{"compound": "H abstraction from CH3OH* to give CH3O* and H* on Ru(0001) bearing 1.3 PhEt per nm²", "system": "1.59 nm² cell, PhEt: ethylbenzene", "method": "harmonic transition-state theory on optB88-vdW//rev-vdW-DF2", "remark": "the same calculation in rev-vdW-DF2 missed its lab check on clean surfaces' barriers; any barrier to entering the layer is left out", "log₁₀ of the reaction probability per gas-surface collision at 300 °C, without blocking by the layer": -1.4}
{"compound": "dissociation of adsorbed RhCl(PF3)2 into adsorbed Rh(PF3)2 and Cl on Si-precovered Rh(111) (10.2 Si atoms per nm²)", "system": "slab cell with a surface area of 1.57 nm²", "method": "harmonic transition-state theory on optB88-vdW//rev-vdW-DF2", "remark": "the same calculation in rev-vdW-DF2 missed its lab check on clean surfaces' barriers; no saddle, as the path falls straight to the products; may be too fast, as any rise to the separated fragments isn't counted", "log10 of the reactive sticking coefficient at 300 °C": 0.0}
{"compound": "the reaction SiH4* → SiH3* + H* on Mo(110) precovered with 6.2 Br per nm²", "system": "1.12 nm² cell", "method": "harmonic transition-state theory on r2SCAN+rVV10//rev-vdW-DF2", "remark": "the same calculation in rev-vdW-DF2 missed its lab check on clean surfaces' barriers", "log₁₀ of the reaction probability per gas-surface collision at 300 °C, without blocking by the layer": 0.0}
{"compound": "Al(C2H5)3(ads) → Al(C2H5)2(ads) + C2H5(ads) on θ-CuAl2(001) (Al-terminated, Cl precoverage 8.2 nm⁻²)", "system": "slab cell with a surface area of 1.46 nm²", "method": "harmonic transition-state theory on RPBE//rev-vdW-DF2", "remark": "the surface itself rearranges; any barrier to entering the layer is left out; may be too fast, as any rise to the separated fragments isn't counted", "log₁₀ of the reaction probability per gas-surface collision at 300 °C, without blocking by the layer": -18.8}
{"compound": "HCl* dissociation into Cl* and H* on O-precovered, Si-terminated tetragonal MoSi2(112) (14.5 O/nm²)", "system": "slab cell with a surface area of 1.24 nm²", "method": "harmonic transition-state theory on optB88-vdW//rev-vdW-DF2", "remark": "the same calculation in rev-vdW-DF2 missed its lab check on clean surfaces' barriers; the layer has a lower arrangement that the search missed; the surface itself rearranges; the layer rearranges into a higher form than its reference, and a lower one may exist; may include a further rebuilding of the surface", "log₁₀ of the reaction probability per gas-surface collision at 300 °C, without blocking by the layer": -3.7}
{"compound": "SiI3OC(CH3)(CHC(CH3)(O))* → acac* + SiI3* on the Si-terminated PtSi(011) surface (b < a < c)", "system": "acac: acetylacetonate", "method": "harmonic transition-state theory on optB88-vdW//rev-vdW-DF2", "remark": "the same calculation in rev-vdW-DF2 missed its lab check on barriers; only an estimate, as no saddle converged", "log10 of the reactive sticking coefficient at 300 °C": 0.0}
{"compound": "scission of surface-bound (CH3)2NNH2 into surface-bound N(CH3)2 and NH2 on Ir(111) predosed with F to 11.6 atoms/nm²", "system": "slab cell with a surface area of 1.03 nm²", "method": "harmonic transition-state theory on optB88-vdW//rev-vdW-DF2", "remark": "the same calculation in rev-vdW-DF2 missed its lab check on clean surfaces' barriers; any barrier to entering the layer is left out; may be too fast, as any rise to the separated fragments isn't counted", "log₁₀ of the reaction probability per gas-surface collision at 300 °C, without blocking by the layer": 0.0}
{"compound": "reaction Al(EtCp)I2* → AlI2* + (EtCp)* on Al/Co-terminated CoAl(110)", "method": "harmonic transition-state theory on r2SCAN+rVV10//rev-vdW-DF2", "remark": "the same calculation in rev-vdW-DF2 missed its lab check on barriers; the energy of spin polarization is rev-vdW-DF2's; the program warned about an electronic state; the barrier may be far too high, as the path may not begin at the reactant's lowest pose; the slab's lower magnetic state isn't used", "log10 of the reactive sticking coefficient at 300 °C": 0.0}